When Ni6SbTe2 (space group I4mm) is calculated with r²SCAN, the lattice constant a is 3.794 Å and the lattice constant c is 18.95 Å.
When IrWO5 (space group Pm) is calculated with r²SCAN, the lattice constant a is 3.921 Å, the lattice constant b is 3.759 Å and the lattice constant c is 6.475 Å.
We ran r²SCAN on a Ge-on-P substitution in SrBPO5 (space group P3_1) (1 in 9) and found that its lattice constant a is 6.898 Å, its lattice constant c is 6.785 Å, its mean distance from the doped site to its 4 nearest neighbours is 1.750 Å and its change in volume per atom is 0.807 %.
When Al7InP2As6 (space group Pm) is calculated with r²SCAN, the lattice constant a is 6.958 Å, the lattice constant b is 4.018 Å and the lattice constant c is 13.30 Å.
When Mo2Ta2S7Se (space group Cm) is calculated with r²SCAN+D3(BJ), the lattice constant a is 25.20 Å, the lattice constant b is 3.272 Å, the lattice constant c is 5.676 Å, the density is 6.239 g/cm³, the mean distance to the nearest neighbour is 2.431 Å and the β of the conventional cell is 102.9 °.
When an Ir-on-In substitution in orthorhombic InS (space group Pnnm) (1 in 16) is calculated with PBEsol, the lattice constant a is 3.954 Å, the lattice constant b is 11.11 Å, the lattice constant c is 3.969 Å, the mean distance from the doped site to its 4 nearest neighbours is 2.367 Å and the change in volume per atom is -5.526 %.
We ran r²SCAN on a Fe-on-Co substitution (site 1 of 3) in NiPt3Co2 (space group P4/mmm) (12.5% Fe) and found that its lattice constant a is 2.689 Å, its lattice constant c is 22.08 Å, its mean distance from the doped site to its 12 nearest neighbours is 2.665 Å and its change in volume per atom is 0.331 %.
When Sr substituting for Y (next to 12 Ni and 4 Y) in Y3Ni8Ag (space group R3m) (1 in 9) is calculated with r²SCAN, the lattice constant a is 4.968 Å, the lattice constant c is 24.53 Å, the mean distance from the doped site to its 16 nearest neighbours is 3.021 Å and the change in volume per atom is 0.682 %.